Simulation summary

1. the gas-phase dissociation CHF2CHF2⁻ (in loosely held pieces) → CHF2⁻ + CHF2, parent molecule: 1,1,2,2-tetrafluoroethane: ωB97M-V//ωB97X-D3(BJ) (remark: not checked against measurements; the ion is at best metastable) ΔE of dissociation at 0 K 2.76 eV
2. AlN(0001) with three NH2 and one NH3 per four surface Al atoms, reaction N-H* + Hf(MeCp)2Me(OMe) → N-Hf(MeCp)2Me* + MeOH (with that N pulled off the surface, so that the unit has no bond to the surface; Hf(MeCp)2Me(OMe) = methoxo(methyl)bis(methylcyclopentadienyl)hafnium), A = 1.00 nm² per cell: ωB97M-V//r²SCAN+rVV10 (remark: r2SCAN+rVV10 missed its lab check on barriers; a higher saddle may lie on the way; the polar slab has an unscreened field) activation barrier relative to the adsorbed state 2.48 eV, transition-state energy relative to the separated reactants 1.55 eV
3. gaseous Ga(OAc)2, name: bis(acetato)gallium: ωB97M-V without VV10//ωB97X-D3(BJ) molecular dipole moment 1.53 D
4. a-HfO2 on a-SiO2, O atom (bonded to 1 Si at 1.65 Å and 2 Hf at 2.14 to 2.32 Å; 2.3 Å from the defect's centre; 1.2 Å into the amorphous HfO2 from the interface) at an O vacancy (charge +2; 2.7 Å into the amorphous HfO2 from the interface) in a stack: r²SCAN ΔSCF on HSE06 geometries (remark: atoms' shifts narrowly missed their lab check; one small model of the interface; includes a wider rearrangement of the stack) ΔBE (O 1s, same atom, with defect minus without) 1.17 eV
5. (101) face of alpha-cristobalite SiO2 with 2.4 O-bound trimethylsilyl groups and 2.4 OH groups per square nanometre, surface O atom (bonded to H and Si, and to Zr of the adsorbate; 3.4 Å below the adsorbate-free surface's top heavy atom) beside intact adsorbed ZrCl4, surface concentration Γ = 0.61 nm⁻²: HSE06 ΔSCF on r²SCAN+rVV10 geometries (remark: its lab check passed, but had no case like this; one of several forms of this termination) O 1s binding energy (referenced to the vacuum level of the adsorbate-free surface, calibrated to one measured line) 538.84 eV, O 1s CLS relative to the substrate component 1.61 eV
6. amorphous Si3N4 with 4.3 NH2 and 4.3 NH per nm², reaction N-H* + MoCp2H2 → N-MoH2(C5H5)* + CpH (MoCp2H2 = bis(cyclopentadienyl)dihydridomolybdenum), 1.16 nm² cell: ωB97M-V//r²SCAN+rVV10 (remark: r2SCAN+rVV10 missed its lab check on barriers; its edge-sharing tetrahedra may be unusually reactive; one patch of a glass that a learned potential made; the slab has a lower form) activation barrier relative to the adsorbed state 2.75 eV, transition-state energy relative to the separated reactants 1.79 eV
7. HCO* → CO* + H* on the Al-terminated Al3Ta(110) surface: RPBE//rev-vdW-DF2 (remark: not checked against measurements) reaction energy relative to isolated adsorbed species, without coadsorbate interactions 0.12 eV
8. O-site Cl dopant in amorphous InGaZnO (In/Ga/Zn = 3/1/1): HSE06 (remark: a learned potential made the glass; not checked against measurements; some sites trap no further electrons; some of its traps are shallow in r2SCAN, and may ionise in a larger cell) site-to-site standard deviation of the +1/-1 thermodynamic transition level 0.36 eV
9. amorphous In-Ga-Zn-O (In:Ga:Zn = 2:2:1), Ga atom (bonded to 4 O; 2.65 Å from the defect) at interstitial H (charge -1; as a hydroxyl; nearest metals Zn at 2.2 Å, In at 2.5 Å, In at 2.6 Å, Ga at 2.7 Å and Zn at 2.7 Å): HSE06 on r²SCAN geometries (remark: such values missed their lab check; a learned potential made the glass; metals trap two of the electrons, and in HSE06 such forms are almost never as stable as charge +1; includes a lasting rearrangement of the glass) C_Q (e²qQ/h) of ⁷¹Ga 14.8 MHz
10. an isolated pair of neutral Be and Rb atoms, lowest electronic state found, the interaction energy over the bare nuclei's repulsion: scalar-relativistic r²SCAN (remark: not checked against measurements) screening function φ(0.35 Å) 0.153, screening function φ(0.4 Å) 0.127, screening function φ(0.45 Å) 0.104, screening function φ(0.5 Å) 0.0866, screening function φ(0.6 Å) 0.0617, screening function φ(0.7 Å) 0.0461
11. aqueous SiH(SiH3)2-H + NH2O⁻ reaction (Si-H cleavage, Si cluster model), plus 3 explicit H2O, etchant conc. 1 M, proceeding associatively: LC-ωPBE-D3(BJ)/SMD//B3LYP-D4 (remark: this method missed its lab check) effective activation Gibbs energy at 25 °C (maximum rise above the lowest preceding minimum, reactants included) 75.0 kJ/mol, log10 of the reaction rate per bond in 1/s from the Eyring equation at 25 °C with 1 M etchant -0.3
12. reaction (Cp)* → cyclo[CCHCHCHCH]* + H* on Al/Ni-terminated NiAl(110) precovered with 12.8 Al per nm², in-plane cell area 0.94 nm²: harmonic transition-state theory on r²SCAN+rVV10//rev-vdW-DF2 (remark: the same calculation in rev-vdW-DF2 missed its lab check on clean surfaces' barriers; the surface itself rearranges) decadic logarithm of the forward rate coefficient in s⁻¹ at 200 °C -3.5, decadic logarithm of the forward rate coefficient in s⁻¹ at 300 °C -0.7, decadic logarithm of the forward rate coefficient in s⁻¹ at 400 °C 1.3
13. wurtzite-structure (B4) CoO(0001) with 5.7 bridging OH per nm², standing in for the native oxide of cobalt, reaction O-H* + Hf(NMe2)4 → O-Hf(NMe2)3* + HNMe2 (Hf(NMe2)4 = tetrakis(dimethylamido)hafnium) at a full inhibitor layer of acetylacetone (enol) (bound by Hacac + OH* → C5H7O2* + H2O; 2.8 per nm²), 1.40 nm² supercell, gas pressure 10 Pa: transition-state theory on rev-vdW-DF2//r²SCAN+rVV10 (remark: not checked against measurements; from a constrained structure, not a true saddle; the true top may be higher; this method nearly closes the oxide's gap; with estimated vibrations) log10 of the net rate per site in s⁻¹ at 150 °C, for this reaction in the absence of competing ones -17.6, log10 of the net rate per site in s⁻¹ at 250 °C, for this reaction in the absence of competing ones -15.3, log10 of the net rate per site in s⁻¹ at 350 °C, for this reaction in the absence of competing ones -13.7
14. 4H-silicon carbide, F_i migration, path: the lowest for long-range travel within one plane, charge -1: GGA-PBEsol (remark: a rival form or path lies close; not checked against measurements) lowest eigenvalue of the saddle-point elastic dipole tensor relative to the orientation-averaged ground state (positive for lattice expansion) -2.9 eV, intermediate principal value of the saddle-point elastic dipole tensor relative to the orientation-averaged ground state (positive = expansive) -1.2 eV, largest principal value of the saddle-point elastic dipole tensor relative to the orientationally averaged ground-state dipole tensor (positive for lattice expansion) 23.1 eV
15. InGaZnO4 (amorphous, quench rate = 3 K/ps), In atom (with a share of the trapped electrons; neighbours O at 2.12, 2.19, 2.20, 2.28 and 2.28 Å; nearest metal In at 2.96 Å; 2.07 Å from the defect) at an O vacancy holding one H (charge -1; as H on metal; the missing O was bonded to 3 In; nearest metals In at 1.6 Å, In at 2.1 Å, In at 2.2 Å, Ga at 2.9 Å and Ga at 3.5 Å): HSE06 on r²SCAN geometries (remark: such values missed their lab check, which had only other elements; a learned potential made the glass; metals trap two of the electrons, and in HSE06 such forms are almost never as stable as charge +1) nuclear quadrupole interaction constant C_Q(¹¹⁵In) 140 MHz, quadrupolar asymmetry parameter ηQ 0.38
16. V_O near the interface of amorphous Al2O3 deposited on monolayer MoS2, 1.5 Å into the amorphous Al2O3 from interface 1, total charge +1, reaction: H in the O vacancy → the vacancy + H on a nearby anion: HISS (remark: one path at one site in one model; may include a change elsewhere in the stack; not checked against measurements) activation energy of the forward reaction 2.99 eV, activation energy for the reverse reaction, Ea,r 1.55 eV, ΔE_rxn 1.44 eV